Within GGA-PBEsol, tetragonal In4AlP3Bi2 (I-4m2, No. 119) is found to have a c44 of 29.13 GPa, a ν_VRH of 0.311, a longitudinal acoustic velocity (polycrystalline average) of 3.810 km s⁻¹, a transverse acoustic velocity v_T in polycrystalline form of 1.995 km s⁻¹ and an elastic Debye temperature θ_D of 216.6 K.

Within HSE06, trigonal SrTlO6Cl (P312, No. 149) is found to have a c44 of 30.99 GPa, a ν_VRH of 0.327, a longitudinal acoustic velocity (polycrystalline average) of 4.945 km s⁻¹, a transverse acoustic velocity v_T in polycrystalline form of 2.509 km s⁻¹ and an elastic Debye temperature θ_D of 350.4 K.

rhombohedral Pt3Ni4 (R3, No. 146) was studied in EAM (force field), where its c44 equals 46.70 GPa, its ν_VRH equals 0.378, its longitudinal acoustic velocity (polycrystalline average) equals 4.194 km s⁻¹, its transverse acoustic velocity v_T in polycrystalline form equals 1.858 km s⁻¹ and its elastic Debye temperature θ_D equals 270.7 K.

tetragonal CoPd2Ni2 (I4mm, No. 107) was studied in PET-OMat-S (machine-learned potential), where its c44 equals 102.4 GPa, its ν_VRH equals 0.314, its longitudinal acoustic velocity (polycrystalline average) equals 5.215 km s⁻¹, its transverse acoustic velocity v_T in polycrystalline form equals 2.717 km s⁻¹ and its elastic Debye temperature θ_D equals 387.6 K.

tetragonal MoRu5Si4 (P4/mmm, No. 123) was studied in SevenNet-0 (machine-learned potential), where its c44 equals 47.85 GPa, its ν_VRH equals 0.406, its longitudinal acoustic velocity (polycrystalline average) equals 6.252 km s⁻¹, its transverse acoustic velocity v_T in polycrystalline form equals 2.491 km s⁻¹ and its elastic Debye temperature θ_D equals 355.2 K.

tetragonal Ti2CoAg (I4/mmm, No. 139) was studied in PET-OMat-S (machine-learned potential), where its c44 equals 60.38 GPa, its ν_VRH equals 0.345, its longitudinal acoustic velocity (polycrystalline average) equals 4.889 km s⁻¹, its transverse acoustic velocity v_T in polycrystalline form equals 2.377 km s⁻¹ and its elastic Debye temperature θ_D equals 319.3 K.

Ca4CdPb2 (R-3m) was studied in r²SCAN, where its c44 equals 23.62 GPa, its ν_VRH equals 0.204, its longitudinal acoustic velocity (polycrystalline average) equals 3.594 km s⁻¹, its transverse acoustic velocity v_T in polycrystalline form equals 2.191 km s⁻¹ and its elastic Debye temperature θ_D equals 226.4 K.

Within SevenNet-l3i5 (machine-learned potential), hexagonal Ir2Te (P63/mmc, No. 194) is found to have a c44 of 48.35 GPa, a ν_VRH of 0.409, a longitudinal acoustic velocity (polycrystalline average) of 4.202 km s⁻¹, a transverse acoustic velocity v_T in polycrystalline form of 1.649 km s⁻¹ and an elastic Debye temperature θ_D of 208.3 K.